gas-phase dissociative ionization e⁻ + SiF3(hfac) → SiF2(hfac) + F⁺ + 2 e⁻, hfac: hexafluoroacetylacetonato / B2GP-PLYP-D3(BJ)//ωB97X-D3(BJ) (remark: not checked against measurements) / reaction threshold energy from thermochemistry at 0 K 21.87 eV
F-terminated Si0.5Ge0.5(100)-(2×1) surface with one F per dimer atom, etch step (*Si)GeF3 + *Si-F → *Si + *Si + GeF4(g) (GeF4 leaving, with a neighbour's F; once the site has reacted with 2 F2), Ge site with initial d(Ge–F) = 1.70, 1.74, 1.75 Å and d(Ge–Si) = 2.38 Å, 1.22 nm² supercell / rev-vdW-DF2//r²SCAN+rVV10 (remark: not checked against measurements; one random arrangement of the alloy; other bonds change too) / ΔE_rxn before desorption of the products 1.79 eV
m-hafnia, Sc-H pair (Sc(Hf)–H(i)), μ_tot(q = +1) = 1 μB, μ_tot(q = 0) = 0 μB / HISS (remark: the host also self-traps holes; such values missed their lab check) / vertical photoionization energy for hole emission from charge state +1 2.34 eV
α-cristobalite SiO2(101) with a single-silanol density of 4.9 nm⁻², band of the Si-O stretch of OH bonded to Si (mixed with the bend of OH bonded to Si; motion of the slab's own bonds; 3 modes per cell) at the reacting site before the step O-H* + SiPh(OMe)3 → O-SiPh(OMe)2* + MeOH, in-plane cell area of 1.6 nm² / r²SCAN+rVV10 (remark: not checked against measurements) / per-cell infrared absorption intensity for light polarized normal to the surface 340 km/mol